When C10H3Br2Cl2IN2 (P1, no. 1) (at 2 gigapascals) is calculated with r2SCAN+D3(BJ), the theoretical lowest direct bandgap is 3.168 eV.

We ran DFT (PBEsol) on HgNaS (C2/m, no. 12) and found that its hole effective mass (harmonic mean over directions) is 0.719 m_e, its Voigt–Reuss–Hill shear modulus is 6.86 GPa, its Young's modulus E in the Hill approximation is 18.13 GPa, its VRH Poisson's ratio is 0.322 and its longitudinal sound speed in the polycrystalline material is 2.160 km/s.

We ran SevenNet-0 (machine-learned potential) on BiAu3Na2RbP (R3m, no. 160) (remark: doubtful: it relaxed to a cell whose proportions differ from the given one's by over 8%; without LO-TO splitting) and found that its maximum zone-center phonon frequency (no LO-TO splitting) is 325 cm-1.

We ran DFT (r2SCAN) on LuTiZr6 (P-6m2) and found that its density of states within about 0.2 eV of the Fermi energy is 0.702 states/eV per atom.

We ran vdW-DF2 on BiSnSe3 (R-3, no. 148) (-1.6% biaxial strain parallel to (0001)) and found that its theoretical energy band gap is 0.0 eV.

When ordered MgGeP1.5As0.5 (C2, no. 5) is calculated with hybrid DFT (HSE06), the V/N is 23 Å^3/atom.

We ran PET-OMat-S (machine-learned potential) on InCu6Y6Ge2 (C2/m, no. 12) (at 10 gigapascals) and found that its V/N is 18 Å^3/atom.

When AuLuSSe (C2/m, no. 12) is calculated with DFT (PBEsol), the V/N is 23 Å^3/atom.